{"compound": "KNaYScSe4", "space_group": "P2/m", "method": "SOGGA", "m_h* (harmonic average over directions) [m_e]": 0.383}
{"compound": "Ba2SrZnS4", "space_group": "P2/m", "method": "HSE06", "remark": "doubtful", "m_h* (harmonic average over directions) [m_e]": 0.877}
{"compound": "Cs₂SrMnI₂Br₄", "space_group": "I4/mmm, #139", "method": "GGA-PBEsol", "m_h* (harmonic average over directions) [m_e]": 0.913, "highest Γ-point phonon frequency of the simulation cell [1/cm]": 166.1, "largest atomic spin magnetic moment [Bohr magnetons]": 4.438}
{"compound": "CaZn3SeTeS2", "space_group": "Pmm2", "method": "GLLB-SC", "remark": "doubtful", "m_h* (harmonic average over directions) [m_e]": 0.464}